LiNbO3-type LiReO₃
functional: HSE12
computed band-gap energy: 0.00 eV

In6AlPSb6 (P1), neutral Sb vacancy (site 6 of 6), 28-atom cell, from the pure elements
functional: optB88-vdW
remark: doubtful: it includes the strain energy of another functional's geometry
energy of formation: 1.70 eV

trigonal MgPbSnSe₃ (P3m1, #156)
functional: GGA-PBEsol
formation enthalpy: -0.71 eV per atom

tetragonal UFe₂Si₂ (I4/mmm, #139), (100)-oriented surface, t_film = 3.9 Å
functional: r²SCAN
remark: doubtful
work function φ: 4.36 eV

Ga2O3 (Pbcn), (010) surface, 7.5 Å film
functional: HSEsol
electron affinity (EA): 5.11 eV
measured: Ga2O3 (C2/m): electron affinity = 4 eV (approximate)

monoclinic ordered Hf₀.₅Ti₃.₅Mo₃ (Pm, #6)
functional: PET-MAD-S 1.6 (machine-learned potential)
modulus of rigidity (Hill average): 29.50 GPa
E_Hill: 82.84 GPa
largest normal-mode wavenumber at the simulation cell's Brillouin-zone center: 261.1 cm-1
mixing enthalpy with respect to R-3m Ti₄Mo₃ and R-3m Hf₄Mo₃: 0.473 meV atom⁻¹
ν_VRH: 0.404
longitudinal wave speed cL in a polycrystal: 4.830 km/s

Mo2N3 (Cm), (010) surface, 12.8 Å film
functional: MACE-MPA-0 (machine-learned potential)
E_surf: 1.59 J m⁻²

hexagonal ScAuSn (P6₃mc, #186), (10-10)-oriented surface, t_film = 15.7 Å
functional: r²SCAN
E_surf: 1.41 J m⁻²